r2SCAN+rVV10 gives In2SnTe (I-42d) a volume per atom of 35.9 A^3/atom.

r2SCAN+rVV10 predicts that Na2W2O7 (P-1) has a highest AO figure of merit for longitudinal acoustic waves of 7.12 10⁻¹⁵ s³/kg, a max. Brillouin FOM (n⁷p²/ρv) of 151 10⁻⁹ m² s/kg, a dn_avg/dP of 8.80 10⁻³ per GPa and a maximum stress-optic coefficient of 7.83 per TPa.

r2SCAN+rVV10 predicts that Ag8Se (Cmmm) has a theoretical band gap E_g of 0.00 eV.

r2SCAN gives KTlPb (Imma) a shear modulus of elasticity of 10 GPa and a Young's modulus (Y) of 26 GPa.

r2SCAN predicts that Zr6GaC4 (Cmcm) has a bulk modulus K of 175 GPa.

HSE06 predicts that Al3O3(PO4) (R3m) has a highest Γ-point phonon frequency without LO–TO splitting (HSE06) of 1206 cm⁻¹, a Raman scattering efficiency of the strongest peak in the 150–450 cm⁻¹ range (HSE06) of 4.7 10⁻⁹ per cm and steradian, a HSE06 differential Raman cross section per unit volume summed over all non-LO lines between 150 and 450 cm⁻¹ of 15.9 10⁻⁹ per cm and steradian and a fraction of the full spectrum's integrated Raman intensity due to the strongest line from 150 to 450 cm⁻¹, calculated with HSE06 of 13 %.

r2SCAN, on the structure from HSEsol gives Ga4SnSb2Te (I-4) an ε_∞ (r2SCAN) of 15.42.

perturbation theory (r2SCAN) predicts that K5AgI4 (I4/mmm) has an AMSET input high-frequency relative permittivity of 3.2.